DFT results

RPBE ΔSCF on r2SCAN+rVV10 geometries gives a surface Rh atom (bonded to 9 Rh, and to Cl of the adsorbate; level with the adsorbate-free surface's top heavy atom; one of 5 alike) beside reacted GaCl3 (split into ClGa (on Rh) and 2 × Cl (on Rh)) on bare Rh(111) (coverage 1.01 per nm²) (remark: its lab check passed, but had no case like this; other products may be lower) a core-level Rh 3d5/2 binding energy (from the Fermi level, calibrated to one measured line) of 306.92 eV and a core-level Rh 3d5/2 binding-energy shift (relative to the substrate's own line) of -0.30 eV.